Computed values

At the r²SCAN level, an As vacancy with added Cl near the Al2O3/As-terminated In0.5Ga0.5As(001) interface (in the In0.5Ga0.5As, 1.1 Å away from interface 1 with Al2O3, top (001) face, arsenic termination) (remark: one site in one model; one charge is only metastable; the glass itself may hold the carrier; includes a wider rearrangement of the stack; its depth differs with its charge; the same calculation in HSE06 missed its lab check) shows a +2/0 trap level above the In0.5Ga0.5As valence band edge of 0.42 eV and a +1/0 trap level above the In0.5Ga0.5As valence band edge of 0.28 eV.